DFT results

Q: What does r2SCAN give for Y3Au2 (P4/mbm, no. 127)?
A: The elongation of the equilibrium crystal habit is 1, the Wulff shape flatness is 1.033, the area fraction of the dominant facet family in the Wulff shape is 32 %, the area-weighted mean surface energy from the Wulff construction is 1.11 J/m², the formation energy ΔE_f for a 5 nm crystallite is -0.541 eV per atom and the sphericity of the equilibrium crystal shape is 0.96.

Q: What does HSE06 give for pyrochlore praseodymium stannate (remark: 4f levels left out)?
A: The calculated smallest valence-to-conduction band separation at the same k-point is 4.38 eV.

Q: What does DD-r2SCANH with spin-orbit coupling give for Ga2Sn2O7 (P21/c)?
A: The calculated band gap is 4.56 eV.

Q: What does r2SCAN+rVV10 give for the (010) surface of HgZn2Se3 (Cc)?
A: The EA (semi-local DFT) is 4.99 eV and the ionisation energy I at the semilocal level is 5.85 eV.

Task: estimate the r2SCAN result for PrPt3Cu2 (P6/mmm, no. 191).
Answer: volumetric mass density 13.75 g/cc, energy above the lowest-energy combination of other phases -24 meV atom⁻¹ and total DOS at the Fermi energy 0.45 per eV per atom

Task: estimate the r2SCAN result for NbMnCo4 (F-43m, no. 216).
Answer: shear modulus μ 76 GPa and tensile modulus 200 GPa

Task: estimate the r2SCAN result for DyCoO3 (Pnma).
Answer: volumetric mass density 8.79 g/cc and energy above the lowest-energy combination of other phases -25 meV atom⁻¹

Task: estimate the r2SCANh result for Sr24Ge7O36(CO4) (I-4m2, no. 119).
Answer: total magnetic moment per atom 0.00 Bohr magnetons per atom

Q: What does r2SCAN+rVV10 give for Mg16Hg16ZnSe16S16 (P1, no. 1) (without spin polarization)?
A: The V/N is 25.4 Å³ per atom.

Q: What does r2SCAN give for the (10-10) surface plane of YRu3Si2 (P6/mmm, no. 191)?
A: The surface formation energy is 2.14 J/m².

Task: estimate the r2SCAN result for BiZnO3 (R3, no. 146).
Answer: ε_elec from r2SCAN 6.44

Task: estimate the r2SCAN result for Mg2HfTa3N6 (P63/mcm).
Answer: formation enthalpy -1.53 eV per atom

Q: What does r2SCAN give for the (110) surface plane of CuZn2AlSe4 (I-4, no. 82) (remark: may be polar)?
A: The surface formation energy is 0.54 J/m².

Q: What does an optimally tuned hybrid (PBE-based, with a spin-orbit correction) give for 1:2 ordered perovskite barium magnesium tantalum oxide?
A: The excess of the minimum direct energy gap over E_g as predicted by the optimally tuned hybrid is 0.12 eV.

Q: What does r2SCAN+rVV10 give for Cs3Ag2F6 (C2/c, no. 15)?
A: The volumetric mass density is 5.38 g/cc, the energy above the lowest-energy combination of other phases is 28 meV atom⁻¹ and the E_coh is 3.51 eV per atom.

Task: estimate the r2SCAN+U result for the (112) surface plane of yttrium orthocobaltite (Pnma, no. 62) (on: cation) (remark: with the H2O split).
Answer: energy change upon H2O adsorption on a metal or metalloid ion -2.09 eV

Q: What does r2SCAN give for CsHf2Sb3O12 (R-3c, no. 167)?
A: The V/N is 18.2 Å³ per atom.

Q: What does r2SCAN give for the (001) surface of Er2Ir2Al (Immm)?
A: The r2SCAN energy change on adsorption of CH4 without dissociation is -0.13 eV.

Q: What does PET-MAD, by classical dynamics give for rocksalt titanium(III) nitride (Fm-3m, no. 225) (temperature: 1600)?
A: The average linear CTE (300–1600 K, MD with a universal MLIP) is 8.9 ppm/°C.

Task: estimate the r2SCAN result for SrPtGa (Pnma, no. 62).
Answer: volumetric mass density 8.91 g/cc, energy above the lowest-energy combination of other phases 49 meV atom⁻¹, E_coh 4.30 eV per atom and total DOS at the Fermi energy 0.77 per eV per atom

Q: What does r2SCAN give for NdMgNi4H4 (Pmn21) (remark: 4f moments left out)?
A: The total magnetic moment per atom is 0.00 Bohr magnetons per atom.

Task: estimate the r2SCAN result for Pd3S4 (Fd-3m, no. 227).
Answer: V/N 18.1 Å³ per atom

Task: estimate the r2SCAN result for the (110) surface of Lu2RhHg (P4/mmm).
Answer: surface formation energy 1.16 J/m²

Q: What does r2SCAN give for NiZnSb (F-43m, no. 216)?
A: The formation energy E_f of the most favorable swap defect between two different elements is 1.28 eV.